Calculated properties

DFT-r2SCAN run on BaCu4S3 in Cmcm (remark: has imaginary modes) finished: ion-clamped dielectric constant = 9.19, ionic permittivity = 12.3, refractive index = 3.03, birefringence = 0.449, reflectance R (hν < Eg) = 0.254, αe = 25.1 Å³ per formula unit
r2SCAN+rVV10 run on ReK2I6 in P21/c finished: one-dimensional r.m.s. amplitude of vibration of potassium atoms at 0 K = 0.075 Å, one-dimensional r.m.s. amplitude of vibration of rhenium atoms at 0 K = 0.038 Å, one-dimensional r.m.s. amplitude of vibration of iodine atoms at 0 K = 0.049 Å
DFT-r2SCAN run on AlBa3O5 in I4/mcm finished: magnetic polarization J = 0.076 T, spin polarization of the density of states at the Fermi level = -100 %
DFT-HSE06 run on NdTeCl in P4/nmm, hole-type charge carriers finished: absolute Seebeck coefficient S(T = 300 K) at doping level N = 1e+18 cm⁻³ = 503 uV/K, absolute Seebeck coefficient S(T = 300 K) at doping level N = 1e+19 cm⁻³ = 307 uV/K, absolute Seebeck coefficient S(T = 300 K) at doping level N = 1e+20 cm⁻³ = 132 uV/K, absolute Seebeck coefficient S(T = 300 K) at doping level N = 1e+21 cm⁻³ = 12 uV/K
HSE06+SOC run on C14H6AgN7O3 in Cm, electrons as charge carriers finished: absolute Seebeck coefficient S(T = 600 K) at doping level N = 1e+18 cm⁻³ = -753 uV/K, absolute Seebeck coefficient S(T = 600 K) at doping level N = 1e+19 cm⁻³ = -554 uV/K, absolute Seebeck coefficient S(T = 600 K) at doping level N = 1e+20 cm⁻³ = -356 uV/K, absolute Seebeck coefficient S(T = 600 K) at doping level N = 1e+21 cm⁻³ = -157 uV/K
r2SCAN+SOC run on PdMgTeO6 in P-31c, electrons as charge carriers finished: absolute Seebeck coefficient S(T = 900 K) at doping level N = 1e+18 cm⁻³ = -855 uV/K, absolute Seebeck coefficient S(T = 900 K) at doping level N = 1e+19 cm⁻³ = -657 uV/K, absolute Seebeck coefficient S(T = 900 K) at doping level N = 1e+20 cm⁻³ = -459 uV/K, absolute Seebeck coefficient S(T = 900 K) at doping level N = 1e+21 cm⁻³ = -261 uV/K
DFT-r2SCAN run on NaBO4H4 in P212121 finished: largest thickness-shear coupling k² = 11.8 %, largest effective e31 of a substrate-clamped film = 0.55 C m⁻², (e31,f²/ε)_max = 4.9 GPa
DFT-r2SCAN run on Li4TeO5 in P-1 finished: position of the strongest infrared absorption band = 362 cm^-1, infrared intensity IIR of the strongest IR-active phonon = 732 km/mol, total infrared intensity = 5760 km/mol, highest polar longitudinal optical phonon frequency = 797 cm^-1